Simulation summary

| Compound | Space group | System | lab value | Functional | Result |
|---|---|---|---|---|---|
| CsLiCl2 | P4/nmm, no. 129 | - | - | r2SCAN | ρ 3.07 g cm⁻³; ΔE vs. competing phases 7 meV atom⁻¹; E_coh per atom 3.38 eV atom⁻¹ |
| CaSiP2 | I-42d | - | - | r2SCAN+rVV10 | ρ 2.53 g cm⁻³; ΔE vs. competing phases 30 meV atom⁻¹; E_coh per atom 4.33 eV atom⁻¹ |
| TbTe | Fm-3m | - | - | r2SCAN | ρ 8.11 g cm⁻³; ΔE vs. competing phases 34 meV atom⁻¹; DOS at EF 0.55 per eV per atom |
| KTlO2 | R-3m, no. 166 | - | - | r2SCAN | ρ 7.28 g cm⁻³; ΔE vs. competing phases -131 meV atom⁻¹; E_coh per atom 3.34 eV atom⁻¹ |
| Th2PoTe | Fm-3m, no. 225 | - | - | r2SCAN | ρ 11.14 g cm⁻³; ΔE vs. competing phases 8 meV atom⁻¹; E_coh per atom 5.15 eV atom⁻¹; DOS at EF 0.42 per eV per atom |
| TeO2 | P21, no. 4 | spin polarisation off | TeO2 (P41212): cohesive energy = 3.57 eV per atom (heats of formation); TeO2 (tetragonal, P41212): density = 5.99 g/cm³ (298 K, X-ray density) | r2SCAN+rVV10 | ρ 5.80 g cm⁻³; E_coh per atom 3.83 eV atom⁻¹ |
| RaBaH3 | P21/m, no. 11 | - | - | r2SCAN | ρ 4.94 g cm⁻³; E_coh per atom 2.60 eV atom⁻¹; DOS at EF 0.185 per eV per atom |
| KCo2P2 | I4/mmm, no. 139 | - | - | r2SCAN+rVV10 | ρ 4.23 g cm⁻³; ΔE vs. competing phases -74 meV atom⁻¹; E_coh per atom 4.18 eV atom⁻¹; DOS at EF 0.32 per eV per atom |
| BaNb3O7 | I-4m2, no. 119 | - | - | r2SCAN | ρ 6.36 g cm⁻³; ΔE vs. competing phases 62 meV atom⁻¹; E_coh per atom 6.66 eV atom⁻¹; DOS at EF 0.15 per eV per atom |
| Li3MgZrN3 | R3m, no. 160 | - | - | r2SCAN | ρ 3.66 g cm⁻³; ΔE vs. competing phases 33 meV atom⁻¹; E_coh per atom 4.39 eV atom⁻¹ |
| Ac2BiTe | R-3m, no. 166 | - | - | r2SCAN | ρ 8.32 g cm⁻³; ΔE vs. competing phases -3 meV atom⁻¹; E_coh per atom 4.46 eV atom⁻¹; DOS at EF 0.42 per eV per atom |
| NaC3 | P-3m1, no. 164 | - | - | r2SCAN | ρ 1.58 g cm⁻³; ΔE vs. competing phases 7 meV atom⁻¹; E_coh per atom 5.97 eV atom⁻¹; DOS at EF 0.29 per eV per atom |